Calculated properties

At the PET-MAD-S 1.6 (machine-learned potential) level, InGa4AlAs6 [P3] shows a GH of 37.21 GPa, a VRH Young's modulus of 93.32 GPa, a c11 of 117.5 GPa, a c12 of 42.11 GPa, a c13 of 27.70 GPa and a c33 of 138.8 GPa.

At the PET-OMat-S (machine-learned potential) level, Ir6Fe3Ni5 [Amm2] shows a GH of 119.5 GPa, a VRH Young's modulus of 302.2 GPa, a Γ-point frequency of the computational cell's topmost phonon branch of 259.2 1/cm, a formation energy referenced to the I4/mmm phases of Ir3Ni4 and Ir3Fe4 of -34.96 meV atom⁻¹, an isotropic Poisson ratio (VRH) of 0.264 and a longitudinal wave speed cL in a polycrystal of 4.974 km s⁻¹.

At the MACE-MPA-0 (machine-learned potential) level, NbCo3 [Pmmn] shows a GH of 81.20 GPa, a VRH Young's modulus of 216.8 GPa, an isotropic Poisson ratio (VRH) of 0.335, a longitudinal wave speed cL in a polycrystal of 6.002 km s⁻¹, a vt (polycrystal) of 2.989 km s⁻¹ and a ΘD (elastic) of 432.4 K.

According to PET-MAD-S 1.6 (machine-learned potential), CuAg3V4O12 [Immm] has a GH of 99.58 GPa, a VRH Young's modulus of 260.0 GPa, a Γ-point frequency of the computational cell's topmost phonon branch of 737.2 1/cm, an isotropic Poisson ratio (VRH) of 0.305, a longitudinal wave speed cL in a polycrystal of 7.416 km s⁻¹ and a vt (polycrystal) of 3.927 km s⁻¹.

At the PET-OMat-S (machine-learned potential) level, PtCu6 [R-3] shows a GH of 48.21 GPa, a VRH Young's modulus of 131.2 GPa, a c11 of 240.9 GPa, a c12 of 123.4 GPa, a c13 of 106.5 GPa and a c33 of 256.2 GPa.

At the MACE-MPA-0 (machine-learned potential) level, Ti2Cr2C3 [R-3m] (remark: doubtful: the cell is unstable against strain in DFT) shows a GH of 76.11 GPa, a VRH Young's modulus of 203.0 GPa, a c11 of 338.4 GPa, a c12 of 135.1 GPa, a c13 of 135.5 GPa and a c33 of 342.8 GPa.

According to PET-OMat-S (machine-learned potential), ordered Ba0.8Ca0.2Te [R-3m] has a GH of 16.80 GPa, a VRH Young's modulus of 42.33 GPa, a c11 of 49.52 GPa, a c12 of 16.51 GPa, a c13 of 21.55 GPa and a c33 of 46.32 GPa.

According to SevenNet-0 (machine-learned potential), ScTaCo2Bi2 [Pmn2_1] has a GH of 32.39 GPa, a VRH Young's modulus of 88.86 GPa, an isotropic Poisson ratio (VRH) of 0.372, a longitudinal wave speed cL in a polycrystal of 3.837 km s⁻¹, a vt (polycrystal) of 1.733 km s⁻¹ and a ΘD (elastic) of 216.0 K.